DFT results

Rb6Ba3P4S16 [P-4] was studied in an estimate of Eu²⁺'s light (r2SCAN+U ΔSCF and a learned potential's force constants, scaled to measurement), where its estimated Eu²⁺ 5d–4f emission energy equals 2.21 eV.
Within an estimate of Eu²⁺'s light (r2SCAN+U ΔSCF and a learned potential's force constants, scaled to measurement), ordered SrBr1.6Cl0.4 [P4/n] is found to have an estimated Eu²⁺ 5d–4f emission energy of 2.93 eV.
Within an estimate of Eu²⁺'s light (r2SCAN+U ΔSCF and a learned potential's force constants, scaled to measurement), LiSrBr2Cl [Pnma] is found to have an estimated Eu²⁺ 5d–4f emission energy of 3.02 eV.
KBa2Br5 [P2_1/c] was studied in an estimate of Eu²⁺'s light (r2SCAN+U ΔSCF and a learned potential's force constants, scaled to measurement), where its estimated Eu²⁺ 5d–4f emission energy equals 2.94 eV.